First-principles data

| Crystal | Space group | Case | measured | Method | Calculated band-gap energy [eV] |
|---|---|---|---|---|---|
| silver germanide Ag5Ge | R32 | - | - | DFT-HSE06 | 0.0 |
| SnS2 (tin(IV) sulfide) | R-3m | at p = 4 GPa | SnS2 (2H) at ambient pressure: band gap 2.18 eV | HSE06+D3(BJ) | 1.9 |
| Al2SeSCl2 | Pm | -1.2% uniaxial deformation along [010] | - | QSGW | 6.2 |
| gallium antimonide Ga3Sb2 | R-3m | - | - | DFT-HSE06 | 0.0 |